Simulation summary

According to revPBE, tetragonal CaFe2S4 (I4_1/amd, no. 141) (3 GPa) (remark: doubtful: the average over energy may be far from the value at the Fermi level itself, and can even change the other way) has an average DOS within approximately ±0.4 eV of the Fermi level of 0.588 states/eV per atom. At the LDA level, Pd4SiGe3 (P21/m) (at 9 GPa) shows an average DOS within approximately ±0.4 eV of the Fermi level of 0.264 states/eV per atom. According to rev-vdW-DF2, YCoO2S (Pmm2) (at 4.5 GPa) has an average DOS within approximately ±0.4 eV of the Fermi level of 0.484 states/eV per atom. At the WC level, TaC (P63mc) shows an average DOS within approximately ±0.4 eV of the Fermi level of 0.424 states/eV per atom. At the PBEsol level, trigonal Sb4GaAlAs6 (P3m1, no. 156) shows an average DOS within approximately ±0.4 eV of the Fermi level of 0.311 states/eV per atom. At the r2SCAN+rVV10 level, Bi2Sr2MgCu2O8 (I4/mmm) (remark: doubtful) shows an average DOS within approximately ±0.4 eV of the Fermi level of 0.153 states/eV per atom. At the revPBE level, cubic VS2 (Pa-3, no. 205) (-1% isotropic strain within the (001) plane) (remark: doubtful) shows an average DOS within approximately ±0.4 eV of the Fermi level of 0.920 states/eV per atom and a spin polarization near the Fermi level of 47.66 %. According to PBE, rhombohedral Ir2CoPdSi8 (R-3m, no. 166) has an average DOS within approximately ±0.4 eV of the Fermi level of 0.289 states/eV per atom. According to PBEsol, orthorhombic TaW3Si8 (Pmmm, no. 47) ((001) plane strained biaxially by +3%, remaining dimensions unchanged) has an average DOS within approximately ±0.4 eV of the Fermi level of 0.221 states/eV per atom, an E_strain of 37.56 meV/atom and a ⟨σ∥⟩ (tension positive) of 13.61 GPa. At the PBE+D3(BJ) level, orthorhombic Nb2WZrSe8 (Imm2, no. 44) shows an average DOS within approximately ±0.4 eV of the Fermi level of 0.627 states/eV per atom. At the r2SCAN+SOC level, monoclinic Nb3W3Co6Ag (Cm, no. 8) ([010]–[001] shear strain: +6.75%) shows an average DOS within approximately ±0.4 eV of the Fermi level of 1.020 states/eV per atom. At the LDA level, MgCr4Se8 (R3m) shows an average DOS within approximately ±0.4 eV of the Fermi level of 0.464 states/eV per atom, a spin polarization near the Fermi level of 75.47 % and a highest spin magnetic moment among all atomic sites of 2.687 μB.